DFT results

## eta-AuSn4 (Ccce), +0.8% uniaxial strain along [001]
MACE-MPA-0 (machine-learned potential) results
wavenumber of the lowest-lying optical phonon at the Brillouin zone centre (negative if imaginary): 14.58 1/cm